DFT results

LaPt2Ga (P63/mmc, no. 194), (11-20)-oriented surface, d_slab = 10.9 Å / r2SCAN / mean density of states in a window of roughly ±0.2 eV centred on EF: 0.453 states/eV per atom
MnFe2Co2 (Fmmm, no. 69) / r2SCAN / mean density of states in a window of roughly ±0.2 eV centred on EF: 0.621 states/eV per atom / spin polarisation of the electronic states near the Fermi level: -52.47 % / highest spin moment of any atom: 3.534 μ_B
YScAgCu (F-43m, no. 216), (110)-oriented surface, d_slab = 9.7 Å / rev-vdW-DF2 / mean density of states in a window of roughly ±0.2 eV centred on EF: 0.967 states/eV per atom
LaY5Sb6 (C2/m, no. 12), (010)-oriented surface, d_slab = 6.5 Å / PBEsol / mean density of states in a window of roughly ±0.2 eV centred on EF: 0.620 states/eV per atom
Ta4ZnGaC2 (P-6m2, no. 187), (11-20)-oriented surface, d_slab = 4.6 Å / optB88-vdW (remark: doubtful) / mean density of states in a window of roughly ±0.2 eV centred on EF: 0.551 states/eV per atom
Ti4C2SSe (P-6m2), (11-20) surface, 6.4 Å film / r2SCAN / mean density of states in a window of roughly ±0.2 eV centred on EF: 0.539 states/eV per atom
Ba2Sr7 (P-3m1), (10-11) surface, 10.5 Å film / r2SCAN / mean density of states in a window of roughly ±0.2 eV centred on EF: 1.534 states/eV per atom
YIr2O6 (P-31m, no. 162), (11-20)-oriented surface, d_slab = 7.8 Å / r2SCAN (remark: not the ground state) / mean density of states in a window of roughly ±0.2 eV centred on EF: 0.265 states/eV per atom / spin polarisation of the electronic states near the Fermi level: -52.31 %
Ta3Mo, slab model of the (001) surface, ≈11-Å-thick layer, film plane {332} in the underlying cubic frame, outermost Ta exchanged for Hf / HISS / mean density of states in a window of roughly ±0.2 eV centred on EF: 0.615 states/eV per atom
SrAuZnSi2 (I-4m2), (100) surface, 6.4 Å film / HSE06 / mean density of states in a window of roughly ±0.2 eV centred on EF: 0.342 states/eV per atom
Hf2CoN2 (I4/mmm) / r2SCAN / mean density of states in a window of roughly ±0.2 eV centred on EF: 0.342 states/eV per atom / GH: 164.6 GPa / Young's modulus (Voigt–Reuss–Hill average): 409.6 GPa / stiffness matrix element C11: 499.5 GPa / stiffness matrix element C12: 179.9 GPa / stiffness matrix element C13: 127.7 GPa
YbHgSn (P63mc, no. 186), (11-20)-oriented surface, d_slab = 9.6 Å / HSEsol (remark: doubtful: the cells may differ in a second way, such as a distortion that only some of them made, so their differences needn't come from the stated change) / mean density of states in a window of roughly ±0.2 eV centred on EF: 0.423 states/eV per atom
GdFe2B2 (I4/mmm, no. 139) / PBEsol / mean density of states in a window of roughly ±0.2 eV centred on EF: 0.832 states/eV per atom / spin polarisation of the electronic states near the Fermi level: -45.49 % / highest spin moment of any atom: 6.988 μ_B
LaY5Bi6 (C2/m, no. 12), (010)-oriented surface, d_slab = 20.0 Å / PBEsol / mean density of states in a window of roughly ±0.2 eV centred on EF: 0.245 states/eV per atom
TiPdIn (P63/mmc, no. 194) / PBEsol / mean density of states in a window of roughly ±0.2 eV centred on EF: 0.753 states/eV per atom
Ti4IrCu (P4/mmm) / HSE03 / mean density of states in a window of roughly ±0.2 eV centred on EF: 0.418 states/eV per atom